According to r2SCAN, Co₃Ni₄Ir in C2/m has a spontaneous magnetization of 1.18 T and a spin polarisation at the Fermi level of -61 %.
At the r2SCAN level, SrGaTeO₆ in P3̄1c shows a spontaneous magnetization of 0.093 T and a spin polarisation at the Fermi level of -100 %.
At the r2SCAN level, Rb₂Cd₃ScF₁₂ in R3̄m shows a spontaneous magnetization of 0.033 T and a spin polarisation at the Fermi level of -41 %.
At the r2SCAN level, CrCo2InC in P4/mmm shows a spontaneous magnetization of 0.81 T and a spin polarisation at the Fermi level of -8 %.
At the r2SCAN level, FeIr₈ in I4/mmm shows a spontaneous magnetization of 0.17 T and a spin polarisation at the Fermi level of 17 %.
According to r2SCAN, Cr₃Sn₂Se₆ in C2/m has a spontaneous magnetization of 0.46 T and a spin polarisation at the Fermi level of 94 %.
According to r2SCAN, LiCe₄S₅ in I4/m has a spontaneous magnetization of 0.23 T and a spin polarisation at the Fermi level of 33 %.
At the r2SCAN+U level, V₃O₄F₂ in P2₁ shows a spontaneous magnetization of 0.61 T.
At the r2SCAN+rVV10 level, C₃₀H₂₂Co₂N₄O₁₀ in P1̄ shows a spontaneous magnetization of 0.12 T.
According to r2SCAN+rVV10, Cs₂Ce₂NpS₆ in C2/m has a spontaneous magnetization of 0.16 T.
According to r2SCAN+U, Mn12O5F19 in P1 has a spontaneous magnetization of 1.47 T and a spin polarisation at the Fermi level of 100 %.
At the r2SCAN level, Hf₂FeCoPt₂Al₂ in P4̄m2 shows a spontaneous magnetization of 0.16 T and a spin polarisation at the Fermi level of 36 %.
At the r2SCAN+U level, Fr₃CrF₆ in Fm3̄m shows a spontaneous magnetization of 0.16 T.
At the r2SCAN level, Am₂PN₄ in Pnma shows a spontaneous magnetization of 1.45 T and a spin polarisation at the Fermi level of 100 %.
At the r2SCAN level, Pd₂PtAu in R3m shows a spontaneous magnetization of 0.16 T and a spin polarisation at the Fermi level of -35 %.
According to r2SCAN, Sr₂MnRh₃Ge₄ in P4̄m2 has a spontaneous magnetization of 0.19 T and a spin polarisation at the Fermi level of 10 %.
At the r2SCAN level, HfFe₆Al₆ in Immm shows a spontaneous magnetization of 0.78 T and a spin polarisation at the Fermi level of -8 %.
According to r2SCAN, Hf₃FeIr₂ in Cmmm has a spontaneous magnetization of 0.17 T and a spin polarisation at the Fermi level of 22 %.
According to r2SCAN, YCo4P2 in P42/mnm has a spontaneous magnetization of 0.72 T and a spin polarisation at the Fermi level of -11 %.
According to r2SCAN+U, K₃Ni₂O₄ in P2₁/m has a spontaneous magnetization of 0.081 T.
At the r2SCAN+U level, Fr3CeF6 in C2/m shows a spontaneous magnetization of 0.044 T.
At the r2SCAN+rVV10 level, RbMgPuCl₆ in P3̄1c shows a spontaneous magnetization of 0.21 T.
At the r2SCAN+rVV10 level, VMo₂Te₄Se₂ in P3m1 shows a spontaneous magnetization of 0.055 T and a spin polarisation at the Fermi level of 42 %.
According to r2SCAN+U, MgMnAsO₆ in P3̄1c has a spontaneous magnetization of 0.26 T and a spin polarisation at the Fermi level of 100 %.